Computed values

BiO<sub>6</sub>Pb<sub>2</sub>Ta in Pmm2; MACE-MPA-0 (machine-learned potential) (remark: without LO-TO splitting); maximum zone-center phonon frequency (no LO-TO splitting) 791 cm⁻¹
cubic rubidium cadmium trifluoride in Pm-3m; PBE+D3(BJ) (remark: without LO-TO splitting); maximum zone-center phonon frequency (no LO-TO splitting) 404 cm⁻¹
ordered Mg<sub>0.75</sub>Zn<sub>0.25</sub>O in Cmmm, -1.6% uniaxial deformation along [010]; rigid-ion Morse (force field) (remark: without LO-TO splitting); maximum zone-center phonon frequency (no LO-TO splitting) 712 cm⁻¹
L21 AlFe<sub>2</sub>V, under biaxial strain of -1% in the (110) plane; DFT-PBE (remark: without LO-TO splitting); maximum zone-center phonon frequency (no LO-TO splitting) 389 cm⁻¹
Hf2Au in I4/mmm, +4.5% biaxial strain in the (001) plane; DFT-PBE (remark: without LO-TO splitting); maximum zone-center phonon frequency (no LO-TO splitting) 156 cm⁻¹
ordered PbS<sub>0.25</sub>Se<sub>0.75</sub> in P4/mmm; DFT-PBEsol (remark: without LO-TO splitting); maximum zone-center phonon frequency (no LO-TO splitting) 173 cm⁻¹
TaNb2P3 in Cm; DFT-PBE (remark: without LO-TO splitting); maximum zone-center phonon frequency (no LO-TO splitting) 406 cm⁻¹
In<sub>3</sub>N<sub>7</sub>Sc<sub>3</sub>Y in R3m; PET-OMAD-S (machine-learned potential) (remark: without LO-TO splitting); maximum zone-center phonon frequency (no LO-TO splitting) 613 cm⁻¹